Calculated properties

We ran DFT-r2SCAN on La4Se3S (Pm-3m) (fixed Y4Se3S cell) and found that its e-ph coupling constant is 0.381 and its electron MFP at 300 K is 9.188 nm.